DFT results

[PBEsol] Na4SeSO8 (F222), -3.6% uniaxial strain along [100]: strain energy = 3.516 meV per atom, uniaxial stress (tension positive) = -2.377 GPa
[LDA] B2 NbRu (Pm-3m) (remark: without LO-TO splitting): ω_max(Γ) = 131 cm-1
[PW91] MgZnO2 (P3m1), -1% biaxial strain in the (0001) plane: computed bandgap = 1.70 eV [expt.: Mg0.5Zn0.5O (alloy): band gap 4.5 eV (film, metastable solid solution)]
[PBEsol] GeSSe, sheet, on the lattice of SnSSe (remark: doubtful): VBM depth below vacuum = 6.69 eV
[LDA] hexagonal SnTaS2Se2 (P-6m2) (remark: doubtful: it includes the strain energy of another functional's geometry): formation energy = -0.52 eV/atom
[LDA] cubic InPdNa (F-43m), at 1.5 GPa: volume per atom = 20.9 A^3/atom
[RPBE] hexagonal RuTiAs (P-62m), at 2 GPa: average DOS within approximately ±0.2 eV of the Fermi level = 0.798 states/eV per atom
[SevenNet-0 (machine-learned potential)] rhombohedral Ge2Si3C3Sn2 (R3m): elastic stiffness coefficient c44 = 2.13 GPa
[PBE] trigonal Ga2InScSe6 (P-3m1) (remark: doubtful): average DOS within approximately ±0.2 eV of the Fermi level = 0.354 states/eV per atom
[GFN1-xTB (tight binding)] WSSe (P3m1), +1.5% uniaxial strain along [11-20]: volume per atom = 18.0 A^3/atom
[PBEsol] orthorhombic NiCoF4 (Cmmm): computed bandgap = 0.27 eV
[MACE-MPA-0+D3(BJ) (machine-learned potential)] rhombohedral GaInAl2O6 (R3): volume per atom = 9.9 A^3/atom
[r2SCAN] orthorhombic Ti2CSi (Pmmn): volume per atom = 13.3 A^3/atom
[PBE] monoclinic Cu2H2OS (Pm): volume per atom = 11.9 A^3/atom
[LAK] tetragonal CuZnCeO4 (I4mm), on the lattice of CeCdCuO4: average DOS within approximately ±0.2 eV of the Fermi level = 0.139 states/eV per atom
[PBE+U] orthorhombic RhCoRbF6 (Imma): net magnetic moment μ = 0.00 Bohr magnetons per atom